Calculated properties

LuAlO3 (Cm, No. 8) was studied in PBE, where its E_f equals -3.20 eV/atom.
Within SCAN, AuCu5Sn4Bi2 (Cm) (remark: doubtful: it includes the strain energy of another functional's geometry) is found to have an E_f of 0.00 eV/atom.
Within PET-OMat-S (machine-learned potential), Ti2CN (P3m1, No. 156) is found to have an E_f of -1.36 eV/atom.
NbWMo2S8 (P-6m2, No. 187) was studied in rVV10, where its E_f equals -0.98 eV/atom.
Within PBEsol, SnPF (P-6m2, No. 187) is found to have an E_f of -0.60 eV/atom.
W3TaSi5 (Cm, No. 8) was studied in PBEsol, where its E_f equals -0.33 eV/atom.
Within r2SCAN, TaSiC2 (P6_3mc, No. 186) is found to have an E_f of -0.01 eV/atom.
Within rev-vdW-DF2, Sc2Ge2O5 (P-3m1, No. 164) is found to have an E_f of -2.34 eV/atom.
PtNi3Al4 (P4/mmm, No. 123) was studied in SevenNet-0 (machine-learned potential), where its E_f equals -0.74 eV/atom.
Within PBE, Pb3HgTe4 (R-3m, No. 166) is found to have an E_f of -0.29 eV/atom.
Within rev-vdW-DF2, VReS2Se2 (P-6m2, No. 187) is found to have an E_f of -0.56 eV/atom.
Within PBE, zinc-blende NbN is found to have an E_f of -0.74 eV/atom. As measured, NbN (hexagonal) has a formation enthalpy of -56.8 kcal/mol, or -1.23 eV/atom.
Ge4SSeTe2 (Pm, No. 6) was studied in rev-vdW-DF2, where its E_f equals -0.19 eV/atom.
Within PET-OMat-S (machine-learned potential), W3Co8Al (R3m, No. 160) is found to have an E_f of -0.03 eV/atom.
Cu2V2O7 (C2/m) was studied in rSCAN (remark: doubtful: it includes the strain energy of another functional's geometry), where its E_f equals -1.86 eV/atom.
LaYAlScO6 (R3, No. 146) was studied in MACE-MPA-0 (machine-learned potential), where its E_f equals -3.41 eV/atom.
Within PBEsol, NbWGeSi3 (Cm, No. 8) is found to have an E_f of -0.43 eV/atom.
Within revPBE+D3(BJ), InPbSe2 (P4/mmm, No. 123) is found to have an E_f of -0.47 eV/atom.
Within PBE, TbCo12B6 (R-3m, No. 166) is found to have an E_f of -0.35 eV/atom.
Sb2CO5 (Imm2, No. 44) was studied in PBE+D3(BJ), where its E_f equals -1.20 eV/atom.
Within PBEsol, HfGeO4 (R-3m, No. 166) is found to have an E_f of -2.34 eV/atom.
Zr5WN6 (C2/m, No. 12) was studied in PBEsol, where its E_f equals -1.65 eV/atom.
Sn2PbZrO6 (Fm-3m, No. 225) was studied in r2SCAN (remark: doubtful: it includes the strain energy of another functional's geometry), where its E_f equals -1.65 eV/atom.
triclinic CuWO4 (P-1, No. 2) was studied in TPSS (remark: doubtful: it includes the strain energy of another functional's geometry), where its E_f equals -1.52 eV/atom. When CuWO4 (P-1) is measured, the formation enthalpy is -1105 kJ/mol (298 K).
Within r2SCAN, 3R-CuInO2 is found to have an E_f of -1.33 eV/atom.
Hf4SSe7 (P3m1, No. 156) was studied in rev-vdW-DF2, where its E_f equals -1.39 eV/atom.
Within PET-OMat-S (machine-learned potential), KCuZrS3 (Cmcm, No. 63) is found to have an E_f of -1.29 eV/atom.
Within PET-OMAD-S (machine-learned potential), Sc2Nb2AuCu (Cm) is found to have an E_f of -0.14 eV/atom.
Within LDA, CdHgZnS3 (Imm2) is found to have an E_f of -0.59 eV/atom.
Within optB86b-vdW, RuCo3Ge2Si2 (Cm, No. 8) (remark: doubtful: it includes the strain energy of another functional's geometry) is found to have an E_f of -0.33 eV/atom.
PbSi2C2Sn (P3m1, No. 156) was studied in PET-OMat-S (machine-learned potential) (remark: doubtful: it includes the strain energy of another functional's geometry), where its E_f equals 0.08 eV/atom.
Within PET-OMat-S (machine-learned potential), GaBP2 (P3m1, No. 156) is found to have an E_f of -0.14 eV/atom.